Simulation summary

At the HSE06 on r²SCAN geometries level, an O atom (bonded to 3 In and 1 Zn at 2.06 to 2.32 Å) in amorphous In-Zn oxide (In:Zn = 1:1) (defect-free, quenched sample 7) (remark: such values missed their lab check; a learned potential made the glass) shows a quadrupole coupling C_Q of ¹⁷O of 2.74 MHz.
According to r2SCAN, an O atom (bonded to 2 In and 1 Ga at 1.87 to 2.15 Å) in amorphous In-Ga-O with In:Ga = 2:1 (pristine structure from quench run 3) (remark: such values missed their lab check; a learned potential made the glass) has a quadrupole coupling C_Q of ¹⁷O of 4.78 MHz and a field-gradient asymmetry η of 0.60.
At the r2SCAN level, an O atom (bonded to 3 In and 1 Zn; 3.70 Å from the defect) at an O vacancy (charge +2; the missing O was bonded to 3 In and 1 Zn; nearest metals Zn at 2.0 Å, In at 2.4 Å, In at 2.5 Å, In at 2.6 Å and In at 3.3 Å) in amorphous In-Zn oxide (In:Zn = 2:1) (remark: such values missed their lab check; a learned potential made the glass) shows a quadrupole coupling C_Q of ¹⁷O of 2.57 MHz and a field-gradient asymmetry η of 0.29.
According to r2SCAN, an O atom (bonded to 1 Ga and 3 Zn; 2.90 Å from the defect) at interstitial H (charge -1; as a hydroxyl; nearest metals Zn at 2.4 Å, Zn at 2.4 Å, Ga at 2.5 Å, Zn at 2.9 Å and Zn at 3.1 Å) in amorphous Ga-Zn-O with Ga:Zn = 1:2 (remark: such values missed their lab check; a learned potential made the glass; metals trap two of the electrons, and in HSE06 such forms are almost never as stable as charge +1; includes a lasting rearrangement of the glass; the sign means little, as η is near 1) has a quadrupole coupling C_Q of ¹⁷O of -3.09 MHz and a field-gradient asymmetry η of 0.90.
According to LAK on r²SCAN geometries, an O atom (of a hydroxyl; neighbours In at 2.23 Å (which has 6 O), In at 2.26 Å (5 O), In at 2.40 Å (6 O); H at 0.984 Å; 0.98 Å from the defect) at interstitial H (charge +1; as a hydroxyl; nearest metals Ga at 2.5 Å, In at 2.6 Å, In at 2.6 Å, In at 2.8 Å and Zn at 3.2 Å) in amorphous In-Ga-Zn oxide (In:Ga:Zn = 2:3:1) (remark: such values missed their lab check; a learned potential made the glass; includes a lasting rearrangement of the glass) has a quadrupole coupling C_Q of ¹⁷O of -5.27 MHz and a field-gradient asymmetry η of 0.14.
According to LAK on r²SCAN geometries, an O atom (bonded to 1 In and 2 Ga; to 2 In and 2 Ga without the defect; 3.69 Å from the defect) at an O vacancy with one H 3.7 Å away (charge +1; as H on metal; the missing O was bonded to 3 In and 2 Zn; the metals nearest to the vacant site are Zn at 2.2 Å, In at 2.2 Å, In at 2.3 Å, In at 2.5 Å and Zn at 2.5 Å) in amorphous phase of In-Ga-Zn-O with 2:1:3 cation stoichiometry (remark: such values missed their lab check; a learned potential made the glass; the sign means little, as η is near 1) has a quadrupole coupling C_Q of ¹⁷O of -3.56 MHz.
According to LAK on r²SCAN geometries, an O atom (bonded to 2 Ga and 2 Zn; 3.97 Å from the defect) at interstitial H (charge +1; as a hydroxyl; nearest metals Ga at 2.4 Å, Zn at 2.5 Å, Ga at 2.6 Å, Zn at 3.1 Å and Zn at 3.1 Å) in amorphous Ga-Zn-O with Ga:Zn = 1:1 (remark: such values missed their lab check; a learned potential made the glass; includes a lasting rearrangement of the glass) has a quadrupole coupling C_Q of ¹⁷O of 2.27 MHz.
According to LAK on r²SCAN geometries, an O atom (bonded to 1 In and 2 Ga; 3.51 Å from the defect) at interstitial H (charge +1; as a hydroxyl; nearest metals In at 2.5 Å, Ga at 2.5 Å, Ga at 2.7 Å, Ga at 3.1 Å and Ga at 3.1 Å) in amorphous In-Ga-O with In:Ga = 1:1 (remark: such values missed their lab check; a learned potential made the glass; includes a lasting rearrangement of the glass; the sign means little, as η is near 1) has a quadrupole coupling C_Q of ¹⁷O of 3.60 MHz.
At the r2SCAN level, an O atom (bonded to 3 Ga; 2.65 Å from the defect) at interstitial H (charge -1; as H on metal; nearest metals Ga at 1.6 Å, Ga at 2.0 Å, Ga at 2.5 Å, Ga at 3.1 Å and Zn at 3.4 Å) in amorphous Ga-Zn-O with Ga:Zn = 2:1 (remark: such values missed their lab check; a learned potential made the glass; usually not the lowest form at this charge) shows a quadrupole coupling C_Q of ¹⁷O of 5.73 MHz and a field-gradient asymmetry η of 0.26.
At the LAK on r²SCAN geometries level, an O atom (bonded to 3 In and 1 Zn; 2.80 Å from the defect) at an O vacancy (charge 0; the missing O was bonded to 4 In; nearest metals In at 1.5 Å, In at 1.9 Å, In at 2.4 Å, In at 2.6 Å and In at 3.7 Å) in amorphous In-Ga-Zn oxide (In:Ga:Zn = 10:1:1) (remark: such values missed their lab check; a learned potential made the glass; includes a lasting rearrangement of the glass; the sign means little, as η is near 1) shows a quadrupole coupling C_Q of ¹⁷O of 2.15 MHz.
According to LAK on r²SCAN geometries, an O atom (bonded to 3 Ga; 3.37 Å from the defect) at an O vacancy (charge 0; the missing O was bonded to 3 Ga; nearest metals Ga at 1.5 Å, Ga at 1.7 Å, Ga at 2.9 Å, Ga at 3.0 Å and Zn at 3.5 Å) in amorphous Ga-Zn oxide (Ga:Zn = 5:1) (remark: such values missed their lab check; a learned potential made the glass) has a quadrupole coupling C_Q of ¹⁷O of -3.15 MHz.
At the HSE06 on r²SCAN geometries level, an O atom (bonded to 4 Zn; 3.70 Å from the defect) at an O vacancy holding one H (charge +1; as H on metal; the missing O was bonded to 1 Ga and 2 Zn; nearest metals Zn at 1.7 Å, Zn at 1.8 Å, Ga at 2.9 Å, Zn at 3.0 Å and Zn at 3.5 Å) in amorphous Ga-Zn-O with Ga:Zn = 1:5 (remark: such values missed their lab check; a learned potential made the glass) shows a quadrupole coupling C_Q of ¹⁷O of 2.69 MHz.
According to HSE06 on r²SCAN geometries, an O atom (bonded to 3 In and 1 Ga; 2.68 Å from the defect) at an O vacancy (charge 0; the missing O was bonded to 3 In and 1 Ga; nearest metals Ga at 1.6 Å, In at 1.8 Å, In at 2.6 Å, In at 2.7 Å and Ga at 3.2 Å) in amorphous phase of In-Ga-Zn-O with 1:4:1 cation stoichiometry (remark: such values missed their lab check; a learned potential made the glass) has a quadrupole coupling C_Q of ¹⁷O of 1.71 MHz.
At the HSE06 on r²SCAN geometries level, an O atom (bonded to 1 Ga and 3 Zn; 3.45 Å from the defect) at interstitial H (charge -1; as H on metal; nearest metals Zn at 1.7 Å, Ga at 1.7 Å, Zn at 2.5 Å, Zn at 2.9 Å and Zn at 3.1 Å) in amorphous In-Ga-Zn oxide (In:Ga:Zn = 1:3:6) (remark: such values missed their lab check; a learned potential made the glass; usually not the lowest form at this charge) shows a quadrupole coupling C_Q of ¹⁷O of 2.77 MHz.
According to LAK on r²SCAN geometries, an O atom (bonded to 4 Zn; 3.60 Å from the defect) at interstitial H (charge +1; as a hydroxyl; nearest metals Zn at 2.3 Å, Zn at 2.4 Å, Zn at 2.5 Å, Zn at 2.5 Å and Zn at 2.8 Å) in amorphous In-Zn oxide (In:Zn = 1:5) (remark: such values missed their lab check; a learned potential made the glass) has a quadrupole coupling C_Q of ¹⁷O of -1.30 MHz.
At the HSE06 on r²SCAN geometries level, an O atom (bonded to 3 Ga; 2.68 Å from the defect) at an O vacancy holding one H (charge -1; as H on metal; the missing O was bonded to 3 Ga; nearest metals Ga at 1.9 Å, Ga at 2.1 Å, Ga at 2.2 Å, Ga at 3.2 Å and Ga at 3.3 Å) in amorphous In-Ga oxide (In:Ga = 1:5) (remark: such values missed their lab check; a learned potential made the glass; metals trap two of the electrons, and in HSE06 such forms are almost never as stable as charge +1) shows a quadrupole coupling C_Q of ¹⁷O of 5.82 MHz.
According to HSE06 on r²SCAN geometries, an O atom (bonded to 2 In and 1 Zn; 3.38 Å from the defect) at an O vacancy with one H 4.1 Å away (charge +1; as H on metal; the missing O was bonded to 2 Ga and 1 Zn; the metals nearest to the vacant site are Zn at 2.0 Å, Ga at 2.5 Å, Ga at 3.3 Å, In at 3.6 Å and In at 3.7 Å) in InGaZnO$_4$ in a low-density amorphous state at 4.75 g/cm³ (remark: such values missed their lab check; a learned potential made the glass; includes a lasting rearrangement of the glass) has a quadrupole coupling C_Q of ¹⁷O of 5.47 MHz.
At the HSE06 on r²SCAN geometries level, an O atom (bonded to 4 In; 2.72 Å from the defect) at an O vacancy (charge 0; the missing O was bonded to 4 In; nearest metals In at 1.8 Å, In at 1.9 Å, In at 2.2 Å, In at 2.9 Å and In at 3.5 Å) in amorphous In2O3 (remark: such values missed their lab check; a learned potential made the glass; it may ionize in a larger cell) shows a quadrupole coupling C_Q of ¹⁷O of 2.89 MHz.
According to LAK on r²SCAN geometries, an O atom (bonded to 3 In and 1 Zn; 2.54 Å from the defect) at an O vacancy holding one H (charge -1; as H on metal; the missing O was bonded to 2 In and 1 Ga; nearest metals Ga at 1.7 Å, In at 1.8 Å, In at 2.2 Å, Ga at 3.1 Å and Ga at 3.4 Å) in amorphous phase of In-Ga-Zn-O with 3:2:1 cation stoichiometry (remark: such values missed their lab check; a learned potential made the glass; it may ionize in a larger cell; metals trap two of the electrons, and in HSE06 such forms are almost never as stable as charge +1) has a quadrupole coupling C_Q of ¹⁷O of -1.25 MHz.
At the HSE06 on r²SCAN geometries level, an O atom (bonded to 3 In and 1 Zn; 3.85 Å from the defect) at an O vacancy with one H 2.1 Å away (charge -1; as H on metal; the missing O was bonded to 2 In and 1 Ga; the metals nearest to the vacant site are Ga at 1.5 Å, In at 1.7 Å, In at 2.3 Å, Ga at 3.8 Å and In at 3.9 Å) in amorphous phase of In-Ga-Zn-O with 2:1:1 cation stoichiometry (remark: such values missed their lab check; a learned potential made the glass; metals trap two of the electrons, and in HSE06 such forms are almost never as stable as charge +1) shows a quadrupole coupling C_Q of ¹⁷O of -1.90 MHz.
At the HSE06 on r²SCAN geometries level, an O atom (bonded to 3 Ga at 1.83 to 1.92 Å) (the lower in coupling of 2 such) in Ga$_2$O$_3$ (amorphous) (pristine structure from quench run 5) (remark: such values missed their lab check; a learned potential made the glass) shows a quadrupole coupling C_Q of ¹⁷O of 6.35 MHz.
At the r2SCAN level, an O atom (bonded to 1 In and 2 Ga; 3.38 Å from the defect) at interstitial H (charge +1; as a hydroxyl; nearest metals Ga at 2.4 Å, In at 2.6 Å, Ga at 3.1 Å, Ga at 3.2 Å and In at 3.2 Å) in amorphous In-Ga oxide (In:Ga = 1:2) (remark: such values missed their lab check; a learned potential made the glass; includes a lasting rearrangement of the glass) shows a quadrupole coupling C_Q of ¹⁷O of 5.46 MHz and a field-gradient asymmetry η of 0.65.
According to HSE06 on r²SCAN geometries, an O atom (bonded to 2 In and 2 Zn; 3.53 Å from the defect) at interstitial H (charge -1; as H on metal; nearest metals In at 1.7 Å, Ga at 2.4 Å, Ga at 2.9 Å, In at 2.9 Å and In at 3.2 Å) in amorphous phase of In-Ga-Zn-O with 3:1:1 cation stoichiometry (remark: such values missed their lab check; a learned potential made the glass; usually not the lowest form at this charge) has a quadrupole coupling C_Q of ¹⁷O of 3.55 MHz.
At the HSE06 on r²SCAN geometries level, an O atom (bonded to 1 In, 1 Ga and 1 Zn; 3.71 Å from the defect) at an O vacancy holding one H (charge +1; as H on metal; the missing O was bonded to 2 Ga and 1 Zn; nearest metals Ga at 1.8 Å, Zn at 2.2 Å, Ga at 2.9 Å, Zn at 3.1 Å and Zn at 3.2 Å) in amorphous In-Ga-Zn oxide (In:Ga:Zn = 1:1:2) (remark: such values missed their lab check; a learned potential made the glass; includes a lasting rearrangement of the glass) shows a quadrupole coupling C_Q of ¹⁷O of 4.13 MHz.